Computed values

HfMoN2 (P-3m1) was studied in SevenNet-0 (machine-learned potential), where its wavenumber of the lowest-lying optical phonon at the Brillouin zone centre (negative if imaginary) equals 66.46 cm^-1.
TaWN2 (P-6m2) (ε_biax = -2.25% in the (10-10) plane, all other strains zero) was studied in DFT (PBE), where its mean density of states in a window of roughly ±0.2 eV centred on E_F equals 0.389 states/eV per atom and its average electron speed at the Fermi level equals 5.836 10⁵ m/s.